| compound | symmetry | system | theory | remark | result |
|---|---|---|---|---|---|
| the gas-phase reaction AlH3 → AlH2 + H | - | - | ωB97M(2)//PBE0-D3(BJ) | not checked against measurements | BDE_298 356.1 kJ mol⁻¹ |
| gas-phase insertion reaction of SiCl2 with ScCl3 giving Sc(SiCl3)Cl2 | - | - | ωB97X-D3(BJ) | - | internuclear distance R(Sc-Cl) of the ruptured bond in the reaction product 4.17 Å; BO_Mayer(Sc–Cl) of the broken bond in the product 0.03; d(Sc–Si) of the new bond in the product 2.62 Å; Mayer bond order (MBO) of the newly formed Sc–Si bond in the product 0.70; d(Si–Cl) of the new bond in the product 2.04 Å; Mayer bond order (MBO) of the newly formed Si–Cl bond in the product 1.24 |
| the aqueous cleavage of the Ti-N bond of Ti(NH2)3-NHTi(NH2)3 (a cluster model of a nitrogen-rich nitride of Ti) by HCl | - | 3 further explicit waters, etchant at 1 mol/L, its parts already together, direct path with no adduct | ωB97M-V/C-PCM//B3LYP-D4 | this method missed its lab check; the change with temperature is unreliable; the metal has fewer neighbors than in many solids, so may react far more easily than its film; the metal may hold too few waters; ωB97M-V's barriers on metals are below measured ones; forms with a further bridge, which can be much lower, were left out | lg(k/s⁻¹) per bond from Eyring theory at 80 °C and c(preassociated etchant) = 1 mol/L 3.6 |
| monoclinic Hf0.5Zr0.5O2, space group P21/c, doped with zinc (6.25% of cation sites) and containing 3.12% compensating oxygen vacancies | - | stress-free, one quasi-random Hf15Zr15Zn2O62 cell | r2SCAN+rVV10 | - | effective coordination number of O 3.4; mean bond distance of O to its bonded neighbours 2.125 Å |
| fluorinated MgO(111), with 13.1 bridging F per nm² | - | surface Mg atom (bonded to 3 F and 3 O; 1.0 Å below the surface's top heavy atom; one of 12 alike) | HSE06 ΔSCF on r2SCAN+rVV10 geometries | its lab check passed, but had no case like this | binding energy offset of the magnesium 2p3/2 photoemission peak from the substrate's own peak 0.76 eV |
| isolated Mg⁰–Rh⁰ atom pair | - | lowest electronic state found, classical scattering by the repulsive part of the potential, by centre-of-mass energy | scalar-relativistic ωB97M-V | not checked against measurements | MTCS at 100 eV 3.51 Å²; MTCS at 300 eV 2.10 Å²; MTCS at 1000 eV 1.04 Å²; MTCS at 3000 eV 0.495 Å² |
| Ge(110), with one H on each top Ge atom | - | etch step (*Ge)(*GeH)2GeH + HCl(g) → (*Ge)(*GeH)2GeCl + H2(g) (HCl replacing H), 1.36 nm² cell | r2SCAN+rVV10 | its k-points omit Γ, so the gap may be too wide | theoretical HOMO–LUMO gap of the thin slab before the step, including surface states 2.13 eV; theoretical thin-slab bandgap (transition state, surface states included) 1.67 eV; theoretical thin-slab band gap including surface states after the reaction step and removal of any gaseous product 2.13 eV |
| a-Al2O3 with an OH site density of 7.2 sites/nm² | - | reaction O-H* + MoCl5 → O-MoCl4* + HCl at a full inhibitor layer of acetylacetone (enol) (bound by Hacac + OH* → C5H7O2* + H2O; 3.6 per nm²), less one molecule per cell,, 1.11 nm² cell, gas at 10 Pa | transition-state theory on rev-vdW-DF2//r2SCAN+rVV10 | not checked against measurements; from a constrained structure, not a true saddle; one patch of a glass that a learned potential made; the slab has a lower form; the top may be a constrained point on the way into the layer; with estimated vibrations | Arrhenius Ea of the reaction from the adsorbed state at 400 °C 0.48 eV; log10 of the forward rate constant from the adsorbed state (s⁻¹) at 400 °C 6.7; log10 of the reaction probability at 400 °C -6.3 |
| iridium | Fm-3m, #225 | unsupported (111) film with a thickness of 1.11 nm, made, 5 atomic layers, with 7.8 Cl atoms/nm² adsorbed in an ordered layer on the top face, 300 K, current along [1-21] | PBEsol on rescaled r2SCAN geometries | not checked against measurements; the adsorbed atoms are so close that they probably repel and overlap | ballistic electrical conductance per unit transverse length 22.0 G₀/nm; ballistic electrical conductance divided by cross-section area 1.54 ×10¹⁵ S/m²; ballistic conductance per unit area normalised by its bulk value 0.762; fraction of bulk conductivity at the same constant scattering time 0.543; ballistic conductance normalized to the clean-film value in the same crystallographic direction 0.864 |
| Ni single atom on a free-standing 1H-TaS2 monolayer with a single O-for-S substitution in the top S layer | - | - | rev-vdW-DF2 | not checked against measurements | Eb(top→bottom) through the sheet, referenced to the landing site 1.99 eV; crossing barrier from the lower face to the upper face, with the landed adatom as initial state 2.47 eV |
| α-cristobalite SiO2(101) with 4.9 single silanols per nm² | - | band of the rock of CH3 bonded to N (mixed with the antisymmetric deformation of CH3 bonded to N; the 2nd highest in wavenumber of 5 such; one mode per cell) at the reacting site after the step O-H* + SiMe2(NMe2)2 → O-SiMe(NMe2)2* + CH4, 1.6 nm² cell | PBEsol | such values missed their lab check in r2SCAN+rVV10; the product may have lower forms | ν̃_harm 1236 cm-1 |
| Ge,Ti-codoped polar orthorhombic Hf0.5Zr0.5O2 (Pca2₁) with 3.12% Ge and 3.12% Ti on the cation sites | - | stress-free, one quasi-random Hf15Zr15GeTiO64 cell, single domain, axis 1 the long one and 3 along the polarization as counted from fluorite | LDA | not checked against measurements | piezoelectric coefficient d33 -2.9 pm/V; piezoelectric coefficient d31 -3.0 pm/V; piezoelectric coefficient d32 -2.4 pm/V; piezoelectric coefficient d15 -3.6 pm/V; piezoelectric coefficient d24 10.2 pm/V; substrate-clamped piezoelectric response d33,f along c -4.62 pm/V |
| body-centred cubic Mo(110) / C / body-centred cubic Mo(110) stack with C at 12.5 × 10¹⁴ cm⁻² | - | listed from the bottom up, close-packed rows parallel | r²SCAN | an idealized interface; a lower structure may exist | Q_Bader/A of the C -18.5 e/nm² |
| Ru(0001)-(2×2)-O (0.25 ML, hcp sites) | - | full inhibitor layer of (dimethylamino)trimethylsilane (bound by SiMe3(NMe2) → SiC3H9* + C2H6N*), 1.76 nm² cell, 1.1 molecules per nm² | r2SCAN+rVV10 | - | average length of the Si–O bonds anchoring the molecules to the surface 1.68 Å; average total Bader charge of the largest chemisorbed fragment of a molecule 0.83 e; Δμz of the cell relative to the uninhibited surface, with z along the outward normal and positive meaning positive end outward 1.52 e Å |
| gas-phase dissociative ionization e⁻ + CF3CH=CHF → CF3CHCF⁺ (rearranged) + H + 2 e⁻ | - | parent molecule: (E)-1,3,3,3-tetrafluoropropene | CCSD(T)//ωB97X-D3(BJ) | - | thermochemical reaction threshold ΔE(0 K) 11.95 eV |
| wurtzite AlN | - | (0001) film at +2% biaxial strain | PBEsol | not checked against measurements | lattice parameter a 3.175 Å; c lattice parameter 4.919 Å |
| formation of Ru(OH)ClF4 from RuOF4 and HCl via gas-phase addition | - | - | ωB97M-V//ωB97X-D3(BJ) | spin-contaminated | Eckart-barrier tunnelling transmission coefficient at 100 °C for the highest saddle point along the triplet reaction path 1.9; Eckart-barrier tunnelling transmission coefficient at 200 °C for the highest saddle point along the triplet reaction path 1.5; Eckart-barrier tunnelling transmission coefficient at 300 °C for the highest saddle point along the triplet reaction path 1.3; Eckart-barrier tunnelling transmission coefficient at 400 °C for the highest saddle point along the triplet reaction path 1.2 |
| hydroxylated monoclinic HfO2(-111), with 2.3 terminal OH and 2.3 bridging OH per nm² | - | surface Hf atom (bonded to 6 O, and to I of the adsorbate; 1.5 Å below the adsorbate-free surface's top heavy atom) beside the adsorbed product of the step O-HfI3* + H2O → O-HfI2(OH)* + HI (earlier: HfI4 binds at O-H and loses I as HI), coverage 0.76 per nm² | PBEsol ΔSCF on r2SCAN+rVV10 geometries | its lab check passed, but had no case like this; its calibration, in a metal, may not carry over; the product may have lower forms; less sure for a transition metal in a compound | Hf 4f7/2 core-level binding energy (CLBE, from the surface's pre-adsorption vacuum level, aligned to one measured peak) 21.21 eV |
| TiN (100), bare | - | reaction Hthd → thd* + H* (by O-H scission, with the H going to the surface's N; Hthd = 2,2,6,6-tetramethyl-3,5-heptanedione (enol)), 1.78 nm² cell, gas at 10 Pa | transition-state theory on optB88-vdW//r2SCAN+rVV10 | r2SCAN+rVV10 missed its lab check on sticking probabilities; a structure isn't fully relaxed; the path was followed in a higher electronic state; the product can fall back, so it assumes a further step that takes 1 s | common logarithm of the net per-site reaction rate in s⁻¹ at 150 °C, competition from other reactions ignored -1.5; common logarithm of the net per-site reaction rate in s⁻¹ at 250 °C, competition from other reactions ignored -1.0; common logarithm of the net per-site reaction rate in s⁻¹ at 350 °C, competition from other reactions ignored -0.6; common logarithm of the net per-site reaction rate in s⁻¹ at 450 °C, competition from other reactions ignored -1.0 |
| PdSn3 | Cmce | r2SCAN structure, axes b < c < a | r2SCAN + SOC + Boltzmann transport with a constant mean free path | the same calculation in r2SCAN missed its lab check | Hall carrier concentration nH at 295 K (from the magnitude of the mean RH) 4.83 ×10²² cm⁻³; ratio of Hall mobility to mean free path (in nm) at 295 K 0.669 cm²/(V s) |
| HfSiO4 | I41/amd | vacancy of O next to a vacancy of O, charge -3, spin 1/2, about C1 symmetry, nucleus: O with 1 Si at 1.62 Å and 2 Hf at 2.09 to 2.26 Å, 2.26 Å from the atom with the most spin | HSE06 | - | p contribution to the site's PAW-sphere spin magnetisation 0.015 electrons |
| the gas-phase reaction GaMe2(NEtMe) → GaHMe2 + MeN=CHMe | - | - | PBE0-D3(BJ) | not checked against measurements | ΔH‡_298K for a single step 145.8 kJ mol⁻¹; ΔS^‡ for one step at 298 K, 1 bar -16 J/(mol K) |
| amorphous InGaZnO4 quenched at 270 K/ps | - | O vacancy (charge +1; the missing O was bonded to 1 In and 2 Zn; nearest metals Zn at 1.7 Å, In at 1.9 Å, Zn at 2.3 Å, In at 3.3 Å and Zn at 3.3 Å) | r²SCAN | not checked against measurements; a learned potential made the glass; it may ionize in a larger cell; this form is never the stable one in HSE06 | overall ESR hyperfine broadening from In, Ga and H nuclei (standard deviation σ) 394.3 mT; square root of the second central moment of the full EPR spectrum due to In, Ga and H hyperfine interactions without the nucleus contributing most 20.4 mT; spin PR (fraction of the ~170-atom supercell) 0.046 |
| Sc-substituted wurtzite AlN (41.7% cation-site substitution) | - | (0001) film at +2% biaxial strain, one quasi-random Al28Sc20N48 cell, uniform polarization reversal through the layered hexagonal structure | r2SCAN+rVV10 | this method missed its lab check; real films switch at far lower fields | homogeneous-switching coercive field from the path's steepest slope, forward 9.1 MV/cm; intrinsic coercive field from the maximum slope of the switching path, backward 9.3 MV/cm |
| amorphous phase of In-Ga-Zn-O with 2:1:3 cation stoichiometry | - | Zn atom (bonded to 4 O; to 6 O without the defect; 3.15 Å from the defect) at interstitial H (charge -1; as a hydroxyl; nearest metals In at 2.5 Å, Zn at 2.7 Å, In at 2.8 Å, In at 2.8 Å and In at 3.1 Å) | r²SCAN | not checked against measurements; a learned potential made the glass; it may ionize in a larger cell; metals trap two of the electrons, and in HSE06 such forms are almost never as stable as charge +1; includes a lasting rearrangement of the glass; without the cell's charged background, about 0.2 eV higher per unit of positive charge; with the core hole its sign may differ | Zn 1s XPS binding energy shift (initial-state approximation) referenced to the mean of all Zn sites in the defect-free film -0.09 eV; initial-state Zn 1s core-level binding energy shift relative to the same atom in the defect-free structure 0.38 eV |
| aqueous cleavage of the Si-Si bond of Si(OH)-Si at a corner of a ten-atom cage cut from silicon and capped with H, as on a (111) face (a cluster model of silicon) by F⁻ | - | 3 further explicit waters, etchant at 1 mol/L, associative path | r2SCAN-D4/SMD//B3LYP-D4 | this method missed its lab check; no saddle was found, so a constrained structure stands in for it | ΔG‡ of TS2 (Si–Si scission, 25 °C) measured from the separated reactants 58.1 kJ mol⁻¹ |
| gas-phase reaction TaMeF4 → TaMeF3 + F | - | - | a collision-limit estimate on r2SCAN-D4//PBE0-D3(BJ) | not checked against measurements | maximum possible log10 k∞ at 200 °C, k∞ in s⁻¹ -48.1; maximum possible log10 k∞ at 300 °C, k∞ in s⁻¹ -36.6; maximum possible log10 k∞ at 400 °C, k∞ in s⁻¹ -28.5 |
| beta-silicon nitride | P63/m, #176 | substitutional carbon impurity at the nitrogen site complexed with a substitutional magnesium impurity at the silicon site (C(N)–Mg(Si)), charge -1, on the N site with 3 Si at 1.73 Å | r²SCAN | such values missed their lab check | defect-induced change in the 1s binding energy of one nitrogen atom 3.5 Å from the center of the defect (initial-state model, relative to the perfect crystal) -0.60 eV; defect-induced change in the 1s binding energy of one nitrogen atom 3.7 Å from the center of the defect (initial-state model, relative to the perfect crystal) -0.62 eV |
| SrTiO3 (perovskite, 4 f.u.) with 1 Ga-for-Ti and 1 Ta-for-Ti substitutions | - | lowest arrangement found, stress-free, space group P4 | r2SCAN+rVV10 | not checked against measurements | theoretical VBM–CBM gap 2.27 eV |
| tetragonal (P4mm) PbTiO3(001) sandwiched between SrO-terminated SrRuO3(001) electrodes under short-circuit conditions | - | 17 cation planes thick, ending in TiO2, cubic perovskite SrRuO3 strained to fit the film, abrupt single-domain model, with Zr in place of all the outermost cations at its top interface, polarized away from the top interface, planes counted from the interface that the polarization points away from | r2SCAN+rVV10 | not checked against measurements | mean cation Bader charge q_Bader in cation plane 7 2.31 e; mean cation Bader charge q_Bader in cation plane 8 1.43 e; mean cation Bader charge q_Bader in cation plane 9 2.31 e; mean cation Bader charge q_Bader in cation plane 10 1.43 e; mean cation Bader charge q_Bader in cation plane 11 2.31 e; mean cation Bader charge q_Bader in cation plane 12 1.43 e |
| gas-phase protonolysis TS for SiH2I2 + CH3OH → SiH2IOCH3 + HI | - | singlet path | ωB97X-D3(BJ) | - | length of the breaking Si–I bond 2.89 Å; Si–I Mayer BO (bond being broken) 0.56; length of the breaking H–O bond 1.01 Å; H–O Mayer BO (bond being broken) 0.77; length of the developing silicon–oxygen bond 1.82 Å; Mayer bond index for the forming Si-O bond 0.72 |
| gas-phase reaction Ru(C2H5)Cp(CO) + C6H5OH → RuH(OC6H5)(C2H5)Cp(CO) | - | second reactant: a molecular model of a phenolic hydroxyl; surface modeled: an oxidised carbon mask, or a resist | ωB97M-V//ωB97X-D3(BJ) | not checked against measurements; a species has a lower, rearranged form | molar reaction enthalpy ΔrH at T = 298 K 40.2 kJ mol⁻¹; ΔG of reaction at 100 °C and 1 bar 110.5 kJ mol⁻¹; ΔG of reaction at 200 °C and 1 bar 130.2 kJ mol⁻¹; ΔG of reaction at 300 °C and 1 bar 149.9 kJ mol⁻¹; ΔG of reaction at 400 °C and 1 bar 169.5 kJ mol⁻¹ |